Compound & Space group & Case & Method & Remark & Result \\
\hline
Sr3La3Si4 & C2 & - & r²SCAN+SOC & - & N(E) within ~0.4 eV of E_F 0.593 states/eV per atom \\
Al3CuNiPt3 & R3 & Pd_Ni, 1 of 4 replaced & DFT-PBEsol & - & N(E) within ~0.4 eV of E_F 0.413 states/eV per atom \\
ordered PtSSe0.8Te0.2 & P3m1 & neutral Pt_Se (site 3 of 4), 45 atoms per supercell & HSE06+D3(BJ) & - & N(E) within ~0.4 eV of E_F 0.139 states/eV per atom \\
PtTa4 & I4/m & neutral Ta_Pt, 25 atoms per supercell & r²SCAN+rVV10+SOC & - & N(E) within ~0.4 eV of E_F 0.733 states/eV per atom \\
LiMnAs & P4/nmm & neutral As-on-Mn antisite, 24-atom cell & DFT-PBEsol & - & N(E) within ~0.4 eV of E_F 0.310 states/eV per atom; spin polarisation of the electronic states near the Fermi level -26.51 %; net spin magnetisation per cell 4.168 μB; maximum local spin moment 3.419 μB \\
Ta2Se & P4/nmm & Cd_Ta (13-fold site), 1 of 16 replaced & r²SCAN+rVV10 & - & N(E) within ~0.4 eV of E_F 0.419 states/eV per atom \\
Ga2MnSrGe & P2/m & Si_Ga, 1 of 12 replaced & DFT-r2SCAN & doubtful & N(E) within ~0.4 eV of E_F 0.387 states/eV per atom; spin polarisation of the electronic states near the Fermi level 7.84 %; net spin magnetisation per cell 3.646 μB; maximum local spin moment 2.537 μB \\
In7As5Sb2 & Immm & neutral V_Sb, 28 atoms per supercell & vdW-DF2 & - & N(E) within ~0.4 eV of E_F 0.465 states/eV per atom \\
CsCl-type RuSi & - & Re_Si, 1 of 16 replaced & HSE12s & - & N(E) within ~0.4 eV of E_F 0.121 states/eV per atom; spin polarisation of the electronic states near the Fermi level 0.92 %; net spin magnetisation per cell 2.643 μB; maximum local spin moment 1.772 μB \\
Ta4Cr3WN4 & I4mm & - & DFT-HSE06 & - & N(E) within ~0.4 eV of E_F 0.261 states/eV per atom; Hill shear modulus 206.7 GPa; isotropic Young's modulus in the Voigt–Reuss–Hill (VRH) scheme 514.6 GPa; formation energy referenced to the P4/nmm phases of TaCrN and TaWN 3.810 meV per atom; polycrystalline Poisson's ratio ν (Hill average) 0.245; isotropic aggregate V_P 6.667 km s⁻¹ \\
Co9V2Ti & P4/mmm & Mo_V, 1 of 8 replaced & DFT-PBEsol & - & N(E) within ~0.4 eV of E_F 1.103 states/eV per atom \\
V3Ti2ZrC6 & P-1 & neutral Vac_C (next to 2 Ti, 3 V and 1 Zr), 24 atoms per supercell & DFT-HSE06 & - & N(E) within ~0.4 eV of E_F 0.314 states/eV per atom \\
GaPtRh2Sc4 & R-3m & - & DFT-r2SCAN & - & N(E) within ~0.4 eV of E_F 0.504 states/eV per atom \\
CuZnMg5Ca & Imm2 & - & HSEsol & - & N(E) within ~0.4 eV of E_F 0.401 states/eV per atom \\
ZrMg14Ca & P-6m2 & - & DFT-PBEsol & - & N(E) within ~0.4 eV of E_F 0.550 states/eV per atom \\
Ag2Au10Ca & P-1 & Mg_Ag, 1 of 4 replaced & GAM & - & N(E) within ~0.4 eV of E_F 0.272 states/eV per atom \\
AlZn4Ca2Ge3 & P-4m2 & neutral V_Ge (4-fold site), 40 atoms per supercell & DFT-r2SCAN & - & N(E) within ~0.4 eV of E_F 0.208 states/eV per atom \\
η-Cu3Ti3O & - & - & DFT (LDA) & - & N(E) within ~0.4 eV of E_F 0.919 states/eV per atom \\
AgPtRu2 & Cm & neutral Ru_Pt, 36 atoms per supercell & HISS & - & N(E) within ~0.4 eV of E_F 0.625 states/eV per atom \\
Zr2BTe & P63/mmc & Br_Te, 12.5% Br substitution & DFT-HSE06 & - & N(E) within ~0.4 eV of E_F 0.354 states/eV per atom \\
Ge6C & C2/m & - & DFT-r2SCAN & - & N(E) within ~0.4 eV of E_F 0.054 states/eV per atom \\
ordered Ge0.5Si6.5C & Cm & neutral O_i, 32 atoms per supercell & HSE12s & - & N(E) within ~0.4 eV of E_F 0.042 states/eV per atom \\
Al5Cu2 & R-3m & Ga_Al (next to 12 Al), 1 of 35 replaced & DFT (LDA) & - & N(E) within ~0.4 eV of E_F 0.341 states/eV per atom \\
TiMoTe4 & P-6m2 & - & DFT-r2SCAN & - & N(E) within ~0.4 eV of E_F 0.310 states/eV per atom \\
Nb5ZrN6 & P-6m2 & neutral V_Nb (site 3 of 3), 48 atoms per supercell & HSEsol & - & N(E) within ~0.4 eV of E_F 0.206 states/eV per atom \\
Ta3B4 & Immm & Pb_Ta (7-fold site), 1 of 15 replaced & WC & - & N(E) within ~0.4 eV of E_F 0.283 states/eV per atom \\
VMoW2S8 & Imm2 & As_S (site 3 of 4), 1 of 16 replaced & DFT (LDA) & - & N(E) within ~0.4 eV of E_F 0.444 states/eV per atom \\
Zr5AlSn3 & P63/mcm & - & DFT (LDA) & - & N(E) within ~0.4 eV of E_F 0.676 states/eV per atom \\
InTi3N2 & P63/mmc & neutral In_Ti (6-fold site), 48 atoms per supercell & DFT-HSE06 & - & N(E) within ~0.4 eV of E_F 0.427 states/eV per atom \\
Zr5CoSb3 & P63/mcm & - & DFT-HSE06 & - & N(E) within ~0.4 eV of E_F 0.530 states/eV per atom \\
CoAu2Cu3Sn6 & P3m1 & neutral Au vacancy (next to 1 Co, 1 Cu and 6 Sn), 36-atom cell & BEEF-vdW & - & N(E) within ~0.4 eV of E_F 0.467 states/eV per atom \\
SnTa3 & Pm-3n & vanadium at the tin position, 1 of 8 replaced & DFT-PBEsol & - & N(E) within ~0.4 eV of E_F 0.937 states/eV per atom \\